HSE06+D3(BJ) gives tetradymite-type Sb2SeTe2 a theoretical HOMO-LUMO gap of 0.086 eV.
HSE06 gives the orthorhombic Cd2OS(1 1 0) surface [Cmc21, No. 36] (d_slab = 7.0 Å) (remark: doubtful: the cells may differ in a second way, such as a distortion that only some of them made, so their differences needn't come from the stated change) a surface energy per unit area of 0.31 J/m^2.
r2SCAN+D3(BJ)-ATM gives the orthorhombic MgZn2SSe2(1 0 0) surface [Imm2, No. 44] (d_slab = 9.9 Å) a surface energy per unit area of 0.58 J/m^2.
r2SCAN gives the (100) surface of Ti2Ta2Zn [Fmmm] (3.5 Å film) (remark: doubtful) a DOS within ~0.2 eV of EF of 1.279 states/eV per atom.
r2SCAN predicts that a (001) film of AuBiO2 (about 12 Å thick (on the ordered crystal's own axes), with As for the outermost Bi) has an E_vac − E_CBM of 4.32 eV.
LDA predicts that Al replacing Ge (AlGe) (site 1 of 2) in hexagonal Ni2Ge [P-62m, No. 189] (substitution level 1/9) (remark: doubtful: it includes the strain energy of another functional's geometry) has an energy of substitution of -0.55 eV.
PBEsol gives the monoclinic Tl5BiSe4(0 1 0) surface [C2/m, No. 12] (d_slab = 4.3 Å) an ionization potential of 4.29 eV.
HSE06 gives the orthorhombic Sc2ZrNiAu2Al3(0 1 0) surface [Amm2, No. 38] (d_slab = 18.7 Å) a theoretical bandgap energy of 0.00 eV.
HSE06 predicts that tetragonal Sn [P43212, No. 96] has a strong-absorption onset (α = 10 μm⁻¹) of 1.064 eV, a reflectance (589 nm) of 62.51 %, an optical constant n at 589 nm of 5.396, an extinction coefficient at 589 nm of 4.083, an optical constant n at 193 nm of 0.661 and an extinction coefficient at 193 nm of 2.262. Experiment gives Sn (I41/amd) a refractive index of 1.48 (at 589 nm, reflected light polarization).
HSE06 predicts that the (010) surface of La2C2O [C2/c] (6.4 Å film) (remark: doubtful: it includes the strain energy of another functional's geometry) has a surface energy per unit area of 0.82 J/m^2.
r2SCAN predicts that Mo substituting for Fe in FeCo7 [Fm-3m] (1 in 4) has a DOS within ~0.4 eV of EF of 0.695 states/eV per atom, a spin polarization near EF of -53.13 %, a net spin magnetic moment per cell of 57.18 μB and a largest local spin magnetic moment μ_spin of 2.946 μB.
MACE-MPA-0 (machine-learned potential) predicts that orthorhombic Ni4CuAg2 [Cmcm, No. 63] has an atomic volume of 13.1 Å3/atom.
r2SCAN gives the tetragonal FrCdP(1 0 0) surface [P4/nmm, No. 129] (d_slab = 9.0 Å) an ionization potential of 2.95 eV.
HSE06 predicts that Hg replacing In (HgIn) (site 3 of 4) in monoclinic In4Ga3As7 [Cm, No. 8] (substitution level 1/12) (remark: doubtful) has an energy of substitution of 1.54 eV.
HISS predicts that the monoclinic ordered In0.8Ga0.2P0.4As0.6(1 0 0) surface [C2, No. 5] (d_slab = 9.3 Å) has an E_vac − E_CBM of 3.41 eV.
r2SCAN gives the rhombohedral YScSe2(11-20) surface [R3m, No. 160] (d_slab = 5.7 Å) a nearest-neighbor distance averaged over all atoms of 2.663 angstrom, an extent of the slab's atomic coordinates along the surface normal of 4.223 angstrom and a shortest interatomic contact of 2.551 angstrom.